SevenNet-0+D3(BJ) (machine-learned potential) run on Sr₄TaNbN₂O₆ in Amm2, no. 38 finished: mean atomic volume = 14.9 Å^3/atom
PET-OMat-S (machine-learned potential) run on KAgCl₃ in R3̄c, no. 167, -1.6% biaxial strain in the (0001) plane finished: mean atomic volume = 26.2 Å^3/atom